Simulation summary

Calculations on SrZn5 [P6/mmm, #191] with r2SCAN meta-GGA yield a bulk elastic modulus of 65 GPa.
With r2SCAN+D4, with independent particles, we obtain for Li2LuCu2Te4 [P-3m1] a film extinction coefficient at 248 nm of 2.02 and an optical constant n of the film at a wavelength of 248 nm of 2.84.